Calculated properties

crystal & system & functional & QTAIM charge of the reacting Se atom in the transition state [e] \\
\hline
monolayer MoSe2 & etch step Cl2(g) → Cl (held as an anion, near the surface but with no covalent bond to it) + Cl (on 1 Se) (Cl2 breaking its Cl-Cl bond), in-plane supercell area: 1.51 nm2 & r2SCAN+rVV10 & -0.42 \\